Calculated properties

DFT (r2SCAN) gives Ti3TaAl2C2 in P3m1 (remark: without LO-TO splitting) a highest-frequency Γ mode without LO–TO splitting of 668 1/cm.

r2SCAN+D3(BJ) predicts that VSe2 (vanadium diselenide) in P6_3/mmc (fixed VS2 cell) (remark: without LO-TO splitting) has a highest-frequency Γ mode without LO–TO splitting of 385 1/cm.

PET-OMat-S (machine-learned potential) gives KGeSb in R3m (remark: without LO-TO splitting) a highest-frequency Γ mode without LO–TO splitting of 209 1/cm.

WC gives InGaAsBi in P3m1 (remark: without LO-TO splitting) a highest-frequency Γ mode without LO–TO splitting of 237 1/cm.

DFT (PBEsol) gives CaY2SnO in P4/mmm (remark: without LO-TO splitting) a highest-frequency Γ mode without LO–TO splitting of 384 1/cm.

DFT (r2SCAN) predicts that Cu4SnPbTe6 in Cm (remark: without LO-TO splitting) has a highest-frequency Γ mode without LO–TO splitting of 178 1/cm.

rVV10 gives ZrHf2SSe5 in P3m1 (remark: without LO-TO splitting) a highest-frequency Γ mode without LO–TO splitting of 300 1/cm.

MACE-MPA-0 (machine-learned potential) gives Pb4Zn2S3Se3 in P3m1 (remark: without LO-TO splitting) a highest-frequency Γ mode without LO–TO splitting of 270 1/cm.

PET-OMAD-S (machine-learned potential) predicts that MgZrCuAg in F-43m (remark: without LO-TO splitting) has a highest-frequency Γ mode without LO–TO splitting of 251 1/cm.

DFT (r2SCAN) predicts that Bi2Si2O7 in C2/m (at 12 GPa) (remark: without LO-TO splitting) has a highest-frequency Γ mode without LO–TO splitting of 1014 1/cm.

DFT (PBEsol) gives SrMgSb in I4/mmm (remark: without LO-TO splitting) a highest-frequency Γ mode without LO–TO splitting of 227 1/cm.

DFT (r2SCAN) predicts that Ti4Pt4Ge3Si in Amm2 (remark: without LO-TO splitting) has a highest-frequency Γ mode without LO–TO splitting of 333 1/cm.